Computed values

ωB97M-V//ωB97X-D3(BJ) run on gaseous NbH4, name: niobium tetrahydride finished: Nb(4d) character of the hole left by vertical ionisation = 97 %, root-mean-square orbital radius r_rms of the electron removed by vertical ionization = 1.2 angstrom
r2SCAN + T-matrix and Boltzmann transport run on diamond cubic silicon in Fd-3m, Ni at a substitutional site (Ni_Si), neutral (remark: this method missed its lab check; the change in the bonds probably reaches beyond the atoms calculated; rough, as its electronic state depends on the k-points; rough, as an atom is too loosely held to be harmonic) finished: defect concentration for a 10% reduction in lattice thermal conductivity at 300 K = 4.6e+17 cm^-3, defect concentration for a 50% reduction in lattice thermal conductivity at 300 K = 1.7e+19 cm^-3
r²SCAN run on cubic indium phosphide in F-43m, substitutional F on the P site (F_P), neutral, F relaxed off the site, like an interstitial beside a vacancy finished: F–In distance for the 2 nearest In atoms among the neighbors of F and of its initial site = 2.22 angstrom, fluorine–indium separation (3rd closest In atom neighbouring F or its initial position) = 3.04 angstrom, F–In distance (4th nearest In among the neighbors of F and of its original site) = 3.12 angstrom
transition-state theory on optB88-vdW//r2SCAN+rVV10 run on bare molybdenum(110), reaction [C5H7O2]* + MoCl5 → Cl* + [C5H7O2]MoCl4* at a full inhibitor layer of acetylacetone (enol) (bound by Hacac → C5H7O2* + ½ H2; 3.3 per nm²), 1.54 nm² cell, gas at 10 Pa (remark: not checked against measurements; each molecule is taken to wait as the bound ion; from a constrained structure, not a true saddle; the adsorbed precursor is ionized, so this holds only at about one per cell; with estimated vibrations) finished: Arrhenius activation energy of the surface reaction starting from the adsorbed state at 400 °C = 1.28 eV, log10[k(400 °C)/s⁻¹] for the adsorbed precursor state reacting = 2.4, log10(r_fwd / s⁻¹) per site at 400 °C, reverse reaction neglected = 1.3
scalar-relativistic r2SCAN run on free pair of neutral rhodium and silver atoms, lowest electronic state found, relative to the separate atoms (remark: not checked against measurements) finished: pair interaction energy at an interatomic distance of 0.35 Å = 8365.2 eV, pair interaction energy at an interatomic distance of 0.4 Å = 5731.4 eV, pair interaction energy at an interatomic distance of 0.45 Å = 4096.2 eV, pair interaction energy at an interatomic distance of 0.5 Å = 3027.1 eV, pair interaction energy at an interatomic distance of 0.6 Å = 1728.0 eV, pair interaction energy at an interatomic distance of 0.7 Å = 993.0 eV
r2SCAN+rVV10 run on polar orthorhombic (Pca21) ZrO2 with La on 6.25% of the cation sites, Al on 6.25% of the cation sites and compensating vacancies on 3.12% of the O sites, stress-free, one quasi-random Zr28La2Al2O62 cell (remark: the polar phase is strongly distorted; linear only in small fields) finished: average clamped static dielectric constant = 32.9, static dielectric constant for E ∥ a (long axis), clamped cell = 21.8, low-frequency dielectric constant along [010], clamped cell = 30.6, static k value along the polar c axis at fixed strain = 46.3
transition-state theory on rev-vdW-DF2//r2SCAN+rVV10 run on amorphous SiO2 with 4.1 OH per nm², reaction O-H* + SiHCl3 → O-SiCl3* + H2 (first ligand exchange), 1.45 nm² cell (remark: r2SCAN+rVV10 missed its lab check on barriers; one patch of a glass that a learned potential made) finished: log_10 r for barrier crossing from the gas phase (r in s⁻¹ per unoccupied site, p = 1 Torr, T = 100 °C) = -7.8, log_10 r for barrier crossing from the gas phase (r in s⁻¹ per unoccupied site, p = 1 Torr, T = 200 °C) = -6.1, log_10 r for barrier crossing from the gas phase (r in s⁻¹ per unoccupied site, p = 1 Torr, T = 300 °C) = -4.9, log_10 r for barrier crossing from the gas phase (r in s⁻¹ per unoccupied site, p = 1 Torr, T = 400 °C) = -4.1, log10 of the first-order rate constant in s⁻¹ for barrier crossing from the adsorbed state at 100 °C = -4.5, log10 of the first-order rate constant in s⁻¹ for barrier crossing from the adsorbed state at 200 °C = -1.1
r2SCAN+rVV10 run on W(110)-supported Ta4 cluster, lowest heaped or upright form finished: closest Ta···Ta contact within the cluster = 2.56 angstrom, min. distance to a surface tungsten atom = 2.59 angstrom, Q_Bader of the cluster = 1.02 e, Hirshfeld net spin population N↑ − N↓ of the cluster = 1.3 μ_B, energy to detach the cluster from the support with its shape held frozen (positive if bound) = 14.61 eV
r2SCAN+rVV10//rev-vdW-DF2 run on acac(ads) → CH3CCHC(CH3)O(ads) + O(ads) on Al3Sc(111) with mixed Al/Sc termination, acac: acetylacetonate (remark: not checked against measurements) finished: ΔE_rxn (species adsorbed separately) = -1.82 eV
r2SCAN on HSE06 geometries run on m-hafnia, defect pair of an O monovacancy and substitutional Si on the Hf site (V_O–Si_Hf), charge +1, spin 1/2, on the O site with 3 Hf at a mean 2.08 Å, about C1 symmetry, nucleus: O with 3 Hf at 2.04 to 2.11 Å, 3.53 Å from the atom with the most spin (remark: this charge is never the stable one) finished: electric quadrupole interaction constant eQV_zz/h of O-17 = 0.73 MHz, N↑ − N↓ in the atom's Voronoi cell = 0.055 electrons
a mean-field microkinetic model on rev-vdW-DF2 (worse than guessing on published processes) run on thermal ALD of Al3Ti on Al-terminated Al3Ti(110) from Ti(N(CH3)2)3Cp, then AlH3(N(CH3)3), doses: 10 Pa for 2 s then 100 Pa for 10 s, with 5 s purges (remark: this model missed its lab check; the model has no sink for the precursor's carbon, so any that stays limits growth; saturation is unsure, as dense layers rebuild the surface; the cycles deposit an excess of the co-reactant's metal, with solid AlN favoured; the co-reactant alone keeps depositing its own metal) finished: net growth per cycle (GPC) of Al at 200 °C = 1.3e+07 atoms/nm², net growth per cycle (GPC) of Ti at 200 °C = 0.00 atoms/nm², net growth per cycle (GPC) of Al at 300 °C = 1.2e+07 atoms/nm², net growth per cycle (GPC) of Ti at 300 °C = 0.00 atoms/nm²
ωB97M-V//ωB97X-D3(BJ) run on the gas-phase dissociation AlEt⁺ → Al + C2H5⁺ (remark: not checked against measurements) finished: E_diss at 0 K = 3.39 eV
optB88-vdW//rev-vdW-DF2 run on dissociation of adsorbed O2 into 2 O adatoms on Ru(0001) at a Cp coverage of 1.3 nm⁻², 1.59 nm² cell (remark: the same calculation in rev-vdW-DF2 missed its lab check on clean surfaces' barriers) finished: activation barrier for the back reaction starting from separately adsorbed products = 3.69 eV
r²SCAN run on normal As-As bond close to the interface between Al2O3 and the As-terminated In0.5Ga0.5As(001) surface, 1.2 Å into the In0.5Ga0.5As from interface 1, the upper As-terminated (001) face of In0.5Ga0.5As against Al2O3, total charge 0, reaction: among the atoms of As-As + H2, a step that breaks As-As and H-H and forms As-H and As-H (remark: one path at one site in one model; a more direct path may be much lower; only H's modes are counted, with one too many at the saddle; not checked against measurements) finished: zero-point energy correction to the forward activation energy, with hydrogen = -0.023 eV, zero-point correction to the forward migration or reaction barrier for ²H = -0.016 eV, zero-point energy correction to the reverse barrier for hydrogen = -0.073 eV, change in reverse barrier height due to zero-point energy, D case = -0.052 eV, reaction ZPE change, products minus reactants, with ¹H = 0.050 eV, ΔE_ZPE (reaction, D) = 0.035 eV
r2SCAN with a full core hole run on amorphous oxide with a metal composition of In:Ga:Zn = 10:1:1, O atom (neighbours Zn at 1.99 Å (which has 4 O), Zn at 2.07 Å (5 O), In at 2.13 Å (4 O), In at 2.16 Å (4 O); 2.43 Å from the defect) at an O vacancy (charge 0; the missing O was bonded to 4 In; nearest metals In at 2.0 Å, In at 2.0 Å, In at 2.5 Å, In at 3.0 Å and Zn at 3.4 Å), 1 eV broadening, energy scale calibrated to ZnO's measured peak (remark: not checked against measurements; a learned potential made the glass; it may ionize in a larger cell) finished: peak absorption cross section at the oxygen K edge (1st peak out of 3) = 0.95 Mb, cross section at the 2nd of 3 maxima in the O K-edge NEXAFS = 0.89 Mb, O K-edge XANES intensity at the top of peak 3 of 3 (as a cross section) = 0.53 Mb
HSE06-D3(BJ) on r2SCAN+rVV10 geometries run on a parallel bilayer of MoSe2 midway between AbA BcB and AbA CaC stacking, under a vertical pressure of 4 GPa, sites lettered from the bottom, anions in capitals (remark: not checked against measurements; sensitive to the layer spacing, which this method didn't relax) finished: energy (enthalpy) difference with respect to the AbA BcB configuration = 57.42 meV per unit cell
rev-vdW-DF2 run on the reaction HCO* → CH* + O* on Ir(111) precovered with 7.8 O per nm², 1.03 nm² cell finished: r(C···O) of the scissile bond in the transition structure = 2.09 angstrom, ν‡ (magnitude of the imaginary frequency, fixed slab) = 468 cm^-1, net charge on the adsorbate at the saddle point (Bader partitioning) = -0.71 e, ZPE(TS) − ZPE(reactant state) = -0.08 eV
DD-PBE0 run on amorphous InGaZnO4 with one O atom replaced by F, at an O site originally bonded to Ga at 1.85 Å, Ga at 1.86 Å, Zn at 2.11 Å (remark: a learned potential made the glass; not checked against measurements; one site in one model) finished: energy of reaction of ½F2 with the oxygen vacancy of charge 0 to give a filled site of charge +1 (Fermi level at the bottom of the conduction band, negative if energetically favourable) = -4.14 eV, energy of reaction of ½F2 with the oxygen vacancy of charge +2 to give a filled site of charge +1 (Fermi level at the bottom of the conduction band, negative if energetically favourable) = -5.07 eV
ωB97M-V/SMD//B3LYP-D4 run on rupture of the silicon–silicon bond in a SiH(SiH3)2-SiH3 cluster representing silicon by two molecules of HF in aqueous medium, 3 further explicit waters, etchant at 1 mol/L, its parts already together, associative path (remark: this method missed its lab check) finished: Gibbs free energy barrier at 25 °C (largest rise from the reactants or any preceding minimum) = 133.0 kJ/mol, log10 k (Eyring, per bond, k in s⁻¹, 25 °C, 1 M preassociated etchant) = -10.5
rev-vdW-DF2 run on loss of one H atom from adsorbed CH3CH to the Rh(211) surface, leaving CH3C* and H* (remark: this method missed its lab check) finished: intrinsic activation energy of the surface step, from the adsorbed reactant = 0.19 eV
r2SCAN on PBEsol geometries run on tantalum nitride in P-6m2, random distribution of Al on the Ta sublattice, 5.9 per 100 lattice sites, or 12% of the Ta sites finished: approximate relative contribution of tantalum to the PDOS at E_F = 87 %, approximate relative contribution of nitrogen to the PDOS at E_F = 12 %, approximate relative contribution of aluminum to the PDOS at E_F = 2 %
r2SCAN + harmonic transition-state theory run on threefold-coordinated Ga with a dangling bond, bonded to two As and one O, near the interface of Al2O3 on the Ga-terminated GaAs(001) surface, 0.5 Å into the GaAs from interface 2, the lower cation-terminated (001) face of GaAs against Al2O3, total charge 0, reaction: Ga-H → bare Ga + H on a nearby anion (remark: one path at one site in one model; only H's modes are counted; no tunnelling; not checked against measurements) finished: k_H/k_D for the forward reaction at 125 °C = 2.1, k_H/k_D for the forward reaction at 400 °C = 1.7
r²SCAN run on zirconium dioxide in P4_2/nmc, interstitial Ar atom (Ar_i) (remark: this charge state isn't settled) finished: nearest-neighbour Ar–O distance, charge state -2 = 2.42 angstrom
HSE run on cassiterite (tin dioxide), substitutional Ti on the Sn site (Ti_Sn), charge +1, spin 1/2, about C2v symmetry, nucleus: Sn with 6 O at 2.05 to 2.10 Å, 4.76 Å from the atom with the most spin (remark: the isotropic part lacks core polarization) finished: isotropic ¹¹⁹Sn hyperfine coupling constant A_iso = 10.7 MHz, axial component b of the tin-119 hyperfine tensor (A∥ = A_iso + 2b) = 0.40 MHz